DFT results

When Y5Ga in P4/mmm is calculated with SevenNet-0 (machine-learned potential), the volume per atom is 29.7 A^3/atom.
We ran DFT-PBEsol on TaIr2B4 in Immm, No. 71 and found that its D(E) averaged from about 0.2 eV below to about 0.2 eV above EF is 0.183 states/eV per atom, its isotropic shear modulus μ (Hill approximation) is 157.9 GPa, its polycrystalline Young's modulus (Hill) is 409.8 GPa, its Poisson's ratio from the Hill-averaged bulk and shear moduli is 0.298, its longitudinal sound speed in the polycrystalline material is 6.041 km/s and its polycrystalline shear wave velocity is 3.242 km/s.
When Y2InGaN4 in Amm2 is calculated with PET-MAD-S 1.6 (machine-learned potential), the volume per atom is 15.8 A^3/atom.
When Ti2TaAlC2 in P6_3mc, No. 186 is calculated with rev-vdW-DF2, the ΔHf is -0.80 eV atom⁻¹.
We ran vdW-DF-cx on B2 RhAl in Pm-3m and found that its computed E_gap is 0.00 eV.
We ran DFT-r2SCAN on Ca2Ga3Al in Cm and found that its unit cell dimension a is 10.56 angstrom, its lattice constant b is 4.522 angstrom, its lattice parameter c is 7.383 angstrom, its D_calc is 4.114 g/cm3, its average nearest-neighbor distance is 2.778 angstrom and its conventional unit-cell parameter β is 133.6 degrees.
When Cd2Hg3S3Se2 in Imm2, No. 44 (+1.2% biaxial strain in the (001) plane) is calculated with PET-OMat-S (machine-learned potential) (remark: without LO-TO splitting), the highest phonon wavenumber at q = 0 (without LO–TO splitting) is 241 cm-1.
When In4AuSb5 in Imm2 is calculated with DFT-HSE06, the D(E) averaged from about 0.2 eV below to about 0.2 eV above EF is 0.348 states/eV per atom.
When SrCaSc4O8 in F-43m, No. 216 is calculated with MACE-MPA-0+D3(BJ) (machine-learned potential), the isotropic shear modulus μ (Hill approximation) is 40.00 GPa, the polycrystalline Young's modulus (Hill) is 109.0 GPa, the highest zone-center phonon frequency of the computed cell is 621.0 cm-1, the Poisson's ratio from the Hill-averaged bulk and shear moduli is 0.363, the longitudinal sound speed in the polycrystalline material is 7.043 km/s and the polycrystalline shear wave velocity is 3.269 km/s.
When TiCrN in P4/nmm is calculated with SCAN+rVV10, the D(E) averaged from about 0.4 eV below to about 0.4 eV above EF is 0.482 states/eV per atom.
We ran DFT-r2SCAN on rocksaline MgMoN2 (+1.6% biaxial strain in the (11-20) plane) and found that its E(ε) − E(0) is 8.605 meV/atom and its mean biaxial stress (tension positive) is 8.965 GPa.
We ran DFT-PBEsol on Cd3MgSe3Te in P3m1, No. 156 (remark: without LO-TO splitting) and found that its highest phonon wavenumber at q = 0 (without LO–TO splitting) is 302 cm-1.
We ran BEEF-vdW on TiNbCu3Al3 in P4mm, No. 99 and found that its volume per atom is 14.9 A^3/atom.
When GeSi3 in I-42d, No. 122 (+1.5% uniaxial strain along [100]) is calculated with LC-ωPBE, the computed E_gap is 5.09 eV.
We ran BEEF-vdW on CoNiAg in I4mm, No. 107 and found that its D(E) averaged from about 0.2 eV below to about 0.2 eV above EF is 0.992 states/eV per atom, its ⟨vF⟩ is 2.522 10⁵ m/s, its spin polarization P close to the Fermi level is -67.97 % and its maximum atom-resolved spin moment is 1.805 μB.
When Zr2VIn3 in R-3m, No. 166 (on the lattice of Zr2VAl3) is calculated with PBEsol+SOC, the D(E) averaged from about 0.2 eV below to about 0.2 eV above EF is 0.793 states/eV per atom, the maximum atom-resolved spin moment is 0.642 μB and the largest magnitude of the atomic orbital moment μL is 0.033 μB.
When Sc2SnTe in R3m, No. 160 is calculated with DFT-r2SCAN, the volume per atom is 26.2 A^3/atom.
When chalcopyrite magnesium silicon arsenide is calculated with MACE-MPA-0 (machine-learned potential), the volume per atom is 24.0 A^3/atom.
We ran DFT-HSE06 on Sc2InN in C2/m, No. 12 and found that its volume per atom is 17.1 A^3/atom.
When magnesium orthotitanate (Mg2TiO4) in Imma, No. 74 is calculated with DFT-PBEsol, the ΔHf is -2.94 eV atom⁻¹. Measurements on Mg2TiO4 (Fd-3m) find a formation enthalpy of -2164 kJ/mol (298 K).
We ran DFT-r2SCAN on zinc metasilicate (ZnSiO3) in Pm-3m, No. 221 and found that its ΔHf is -1.94 eV atom⁻¹. When ZnSiO3 (phase not stated) is measured, the formation enthalpy is -1262 kJ/mol.
We ran MS-B86bl on MnFeIrSn in Pmmm, No. 47 and found that its computed E_gap is 0.00 eV.
When LaCu2Zn2 in I4/mmm, No. 139 is calculated with DFT-HSE06, the ΔHf is -0.24 eV atom⁻¹.
We ran DFT-PBEsol on NdInO in P4/nmm and found that its volume per atom is 21.6 A^3/atom.